Calculated properties

amorphous In-Ga-Zn oxide (In:Ga:Zn = 5:1:6), Zn atom (bonded to 5 O; to 6 O without the defect; 2.47 Å from the defect) at an O vacancy (charge +2; the missing O was bonded to 2 In and 2 Zn; nearest metals In at 2.2 Å, Zn at 2.5 Å, Zn at 2.5 Å, Zn at 2.9 Å and Zn at 3.2 Å) | HSE06 on r2SCAN geometries (remark: such values missed their lab check; a learned potential made the glass; includes a lasting rearrangement of the glass) | nuclear quadrupole coupling constant C_Q of ⁶⁷Zn: 15.6 MHz
amorphous In-Zn-O with In:Zn = 1:2, Zn atom (bonded to 4 O; 3.82 Å from the defect) at an O vacancy with one H 2.6 Å away (charge -1; as H on metal; the missing O was bonded to 2 In and 1 Zn; the metals nearest to the vacant site are Zn at 1.7 Å, In at 1.7 Å, In at 1.9 Å, In at 3.2 Å and Zn at 3.7 Å) | LAK on r2SCAN geometries (remark: such values missed their lab check; a learned potential made the glass; metals trap two of the electrons, and in HSE06 such forms are almost never as stable as charge +1) | nuclear quadrupole coupling constant C_Q of ⁶⁷Zn: -20.8 MHz
amorphous Ga-Zn-O with Ga:Zn = 1:5, Zn atom (bonded to 5 O; to 4 O without the defect; 3.71 Å from the defect) at interstitial H (charge -1; as a hydroxyl; nearest metals Zn at 2.5 Å, Zn at 2.5 Å, Zn at 2.8 Å, Zn at 2.9 Å and Ga at 3.0 Å) | HSE06 on r2SCAN geometries (remark: such values missed their lab check; a learned potential made the glass; metals trap two of the electrons, and in HSE06 such forms are almost never as stable as charge +1; includes a lasting rearrangement of the glass) | nuclear quadrupole coupling constant C_Q of ⁶⁷Zn: 20.1 MHz
amorphous Ga-Zn oxide (Ga:Zn = 1:1), Zn atom (bonded to 4 O; 2.80 Å from the defect) at an O vacancy (charge +2; the missing O was bonded to 1 Ga and 3 Zn; nearest metals Ga at 2.2 Å, Zn at 2.7 Å, Zn at 2.8 Å, Zn at 2.8 Å and Zn at 3.1 Å) | HSE06 on r2SCAN geometries (remark: such values missed their lab check; a learned potential made the glass; includes a lasting rearrangement of the glass) | nuclear quadrupole coupling constant C_Q of ⁶⁷Zn: -13.3 MHz
amorphous In-Ga-Zn oxide (In:Ga:Zn = 1:4:1), Zn atom (bonded to 4 O at 1.97 to 2.04 Å), defect-free, quenched sample 6 | r2SCAN with semicore states (remark: such values missed their lab check; a learned potential made the glass) | nuclear quadrupole coupling constant C_Q of ⁶⁷Zn: 31.6 MHz
amorphous Ga-Zn-O with Ga:Zn = 1:2, Zn atom (bonded to 4 O; 3.61 Å from the defect) at an O vacancy (charge +2; the missing O was bonded to 1 Ga and 3 Zn; nearest metals Zn at 2.3 Å, Zn at 2.4 Å, Zn at 2.7 Å, Ga at 3.0 Å and Ga at 3.5 Å) | LAK on r2SCAN geometries (remark: such values missed their lab check; a learned potential made the glass) | nuclear quadrupole coupling constant C_Q of ⁶⁷Zn: 3.2 MHz
amorphous In-Ga-Zn oxide (In:Ga:Zn = 5:1:3), Zn atom (bonded to 4 O; 3.01 Å from the defect) at an O vacancy holding one H (charge +1; as H on metal; the missing O was bonded to 3 In and 1 Zn; nearest metals Zn at 1.9 Å, In at 2.1 Å, In at 2.2 Å, In at 2.8 Å and Zn at 3.0 Å) | LAK on r2SCAN geometries (remark: such values missed their lab check; a learned potential made the glass) | nuclear quadrupole coupling constant C_Q of ⁶⁷Zn: -26.8 MHz
amorphous In-Zn-O with In:Zn = 1:3, Zn atom (bonded to 4 O; 3.77 Å from the defect) at an O vacancy with one H 3.0 Å away (charge -1; as H on metal; the missing O was bonded to 1 In and 3 Zn; the metals nearest to the vacant site are Zn at 1.4 Å, Zn at 1.5 Å, In at 2.1 Å, Zn at 2.5 Å and Zn at 3.2 Å) | HSE06 on r2SCAN geometries (remark: such values missed their lab check; a learned potential made the glass; it may ionize in a larger cell; metals trap two of the electrons, and in HSE06 such forms are almost never as stable as charge +1) | nuclear quadrupole coupling constant C_Q of ⁶⁷Zn: 19.0 MHz
amorphous In-Ga-Zn oxide (In:Ga:Zn = 1:3:6), Zn atom (bonded to 4 O; 2.28 Å from the defect) at interstitial H (charge +1; as a hydroxyl; nearest metals Zn at 2.3 Å, Zn at 2.4 Å, Zn at 2.5 Å, Ga at 2.8 Å and Zn at 2.8 Å) | HSE06 on r2SCAN geometries (remark: such values missed their lab check; a learned potential made the glass) | nuclear quadrupole coupling constant C_Q of ⁶⁷Zn: 37.4 MHz
amorphous indium gallium zinc oxide with an atomic ratio of In:Ga:Zn = 1:3:2, Zn atom (bonded to 4 O; 3.52 Å from the defect) at interstitial H (charge +1; as a hydroxyl; nearest metals Zn at 2.5 Å, Zn at 2.5 Å, In at 2.6 Å, In at 2.7 Å and In at 2.8 Å) | r²SCAN (remark: such values missed their lab check; a learned potential made the glass) | nuclear quadrupole coupling constant C_Q of ⁶⁷Zn: 34.9 MHz | quadrupolar asymmetry: 0.15
amorphous indium gallium zinc oxide with an atomic ratio of In:Ga:Zn = 2:3:1, Zn atom (bonded to 4 O; 3.43 Å from the defect) at an O vacancy with one H 2.5 Å away (charge -1; as H on metal; the missing O was bonded to 2 Ga and 1 Zn; the metals nearest to the vacant site are Ga at 1.4 Å, Zn at 1.6 Å, Ga at 2.9 Å, Ga at 3.4 Å and Zn at 3.4 Å) | r²SCAN (remark: such values missed their lab check; a learned potential made the glass; metals trap two of the electrons, and in HSE06 such forms are almost never as stable as charge +1; the sign means little, as η is near 1) | nuclear quadrupole coupling constant C_Q of ⁶⁷Zn: 21.1 MHz | quadrupolar asymmetry: 0.95
low-density a-InGaZnO4 model with ρ = 5.53 g·cm⁻³, Zn atom (neighbours O at 1.91, 1.96 and 2.17 Å; H at 1.59 Å; nearest metal In at 2.96 Å; 1.59 Å from the defect) at two interstitial H from a split H2 (charge 0; as one H on metal and a hydroxyl; the metals nearest to either H are Zn at 1.6 Å, Ga at 2.4 Å, Zn at 2.5 Å, Ga at 2.6 Å and Zn at 2.7 Å) | HSE06 on r2SCAN geometries (remark: such values missed their lab check; a learned potential made the glass) | nuclear quadrupole coupling constant C_Q of ⁶⁷Zn: 37.7 MHz | quadrupolar asymmetry: 0.45
amorphous indium gallium zinc oxide with an atomic ratio of In:Ga:Zn = 4:1:1, Zn atom (bonded to 4 O at 1.95 to 2.07 Å), defect-free, melt-quenched sample 5 | LAK on r2SCAN geometries (remark: such values missed their lab check; a learned potential made the glass) | nuclear quadrupole coupling constant C_Q of ⁶⁷Zn: 27.3 MHz
amorphous In-Zn-O with In:Zn = 1:5, Zn atom (bonded to 4 O; 2.54 Å from the defect) at an O vacancy holding two H (charge +2; as one H on metal and a hydroxyl; the missing O was bonded to 4 Zn; nearest metals Zn at 1.7 Å, Zn at 2.0 Å, Zn at 2.2 Å, Zn at 2.6 Å and In at 3.1 Å) | LAK on r2SCAN geometries (remark: such values missed their lab check; a learned potential made the glass; includes a lasting rearrangement of the glass; the sign means little, as η is near 1) | nuclear quadrupole coupling constant C_Q of ⁶⁷Zn: -24.1 MHz
amorphous indium gallium zinc oxide with an atomic ratio of In:Ga:Zn = 2:1:3, Zn atom (neighbours O at 1.88, 1.92, 2.10 and 2.11 Å; nearest metal Zn at 2.76 Å; 2.46 Å from the defect) at interstitial H (charge +1; as a hydroxyl; nearest metals Zn at 2.4 Å, Zn at 2.5 Å, Zn at 2.6 Å, Ga at 2.9 Å and Zn at 3.2 Å) | HSE06 on r2SCAN geometries (remark: such values missed their lab check; a learned potential made the glass; includes a lasting rearrangement of the glass) | nuclear quadrupole coupling constant C_Q of ⁶⁷Zn: -35.0 MHz | quadrupolar asymmetry: 0.51
amorphous Ga-Zn-O with Ga:Zn = 2:1, Zn atom (bonded to 4 O; 3.55 Å from the defect) at interstitial H (charge -1; as a hydroxyl; nearest metals Ga at 2.4 Å, Ga at 2.6 Å, Ga at 2.9 Å, Zn at 3.0 Å and Ga at 3.1 Å) | LAK on r2SCAN geometries (remark: such values missed their lab check; a learned potential made the glass; metals trap two of the electrons) | nuclear quadrupole coupling constant C_Q of ⁶⁷Zn: 12.7 MHz